adsorbed CH2C(CH2)CHO on Ru(0001) was studied in rev-vdW-DF2, where its closest C(ads)–Ru(surf) contact equals 2.12 angstrom, its closest O(ads)–Ru(surf) contact equals 2.15 angstrom, its longest intra-adsorbate C-C bond length equals 1.47 angstrom and its carbon–oxygen bond length in the adsorbate equals 1.38 angstrom.